Mg<sub>2</sub>Pt<sub>3</sub>O<sub>8</sub> (space group R-3m) | r2SCAN | bulk modulus K: 145 GPa
Mn2ZnB2 (space group Cmmm) | r2SCAN | bulk modulus K: 159 GPa
Ta5Au4C3 (space group R-3m) | r2SCAN | bulk modulus K: 205 GPa
HgF2·H2O (space group P-1) | r2SCAN+rVV10 | bulk modulus K: 47 GPa
Ac3Cu4Si4 (space group Immm) | r2SCAN | bulk modulus K: 88 GPa
LaI<sub>2</sub>Cl (space group I4/m) | r2SCAN | bulk modulus K: 21 GPa
Cu<sub>2</sub>NiGe (space group Pmmn) | r2SCAN+rVV10 | bulk modulus K: 174 GPa
Cu31DyO48 (space group R3) | r2SCAN+U | bulk modulus K: 196 GPa
Pr<sub>2</sub>IrAg (space group P2<sub>1</sub>/m) | r2SCAN | bulk modulus K: 74 GPa
Zn<sub>28</sub>PdO<sub>30</sub> (space group P3) | r2SCAN | bulk modulus K: 142 GPa
Ru<sub>5</sub>Al<sub>3</sub> (space group Im-3m) | r2SCAN | bulk modulus K: 239 GPa
CoTi2Se4 (space group C2/m) | r2SCAN | bulk modulus K: 71 GPa
CuPaO<sub>3</sub> (space group C2/m) | r2SCAN | bulk modulus K: 52 GPa
Li2BeSiC2 (space group I-42d) | r2SCAN | bulk modulus K: 153 GPa
YPd<sub>6</sub>Sn (space group Fm-3m) | PBEsol | bulk modulus K: 163 GPa
MgSnF<sub>6</sub> (space group R-3) | r2SCAN | bulk modulus K: 22 GPa